First-principles data

When the reaction Mo(CH2CHCH2)Cp(CO)2* → Mo(CH2CHCH2)(CO)2* + (Cp)* on Mo(110) is calculated with harmonic transition-state theory on RPBE//rev-vdW-DF2 (remark: it probably has a faster way to split; DFT didn't follow the whole path), the log10 of the forward rate constant in s⁻¹ at 200 °C is -3.2, the log10 of the forward rate constant in s⁻¹ at 300 °C is -0.2, the log10 of the forward rate constant in s⁻¹ at 400 °C is 1.9, the log10 of the reverse rate constant in s⁻¹ at 300 °C, per site at unit coverages is -4.7 and the log10 of the reaction probability per gas-surface collision at 300 °C is -0.1.
We ran harmonic transition-state theory on optB88-vdW//rev-vdW-DF2 on SiBr$_3$CH$_3$* dissociation to SiBr$_2$CH$_3$* + Br* at the (110) surface of tungsten (remark: the same calculation in rev-vdW-DF2 missed its lab check on barriers) and found that its log10 of the forward rate constant in s⁻¹ at 200 °C is 12.3, its log10 of the forward rate constant in s⁻¹ at 300 °C is 12.4, its log10 of the forward rate constant in s⁻¹ at 400 °C is 12.5, its log10 of the reverse rate constant in s⁻¹ at 300 °C, per site at unit coverages is -9.9 and its log10 of the reaction probability per gas-surface collision at 300 °C is 0.0.
We ran harmonic transition-state theory on RPBE//rev-vdW-DF2 on the reaction CN* → C* + N* on Si-terminated MnP-type RhSi(011) (axes b < a < c) (remark: the barrier may be too low, as DFT didn't follow the whole path) and found that its log10 of the forward rate constant in s⁻¹ at 200 °C is -28.7, its log10 of the forward rate constant in s⁻¹ at 300 °C is -21.7, its log10 of the forward rate constant in s⁻¹ at 400 °C is -16.8 and its log10 of the reverse rate constant in s⁻¹ at 300 °C, per site at unit coverages is -0.8.
We ran harmonic transition-state theory on optB88-vdW//rev-vdW-DF2 on the reaction Al(N(CH3)2)Cl* → Al(N(CH3)2)* + Cl* on Al/Ir-terminated IrAl(110) (remark: the same calculation in rev-vdW-DF2 missed its lab check on barriers) and found that its log10 of the forward rate constant in s⁻¹ at 200 °C is 4.0, its log10 of the forward rate constant in s⁻¹ at 300 °C is 5.7, its log10 of the forward rate constant in s⁻¹ at 400 °C is 6.9 and its log10 of the reverse rate constant in s⁻¹ at 300 °C, per site at unit coverages is 11.3.